Simulation summary

cubic gallium monoarsenide, substitutional Mg impurity at the Ga site, net charge -1 e by r²SCAN → mean Bader charge on 4 As atoms at 2.5 Å from the defect centre -0.93 e, mean Bader charge on 12 Ga atoms at 4.0 Å from the defect centre 0.67 e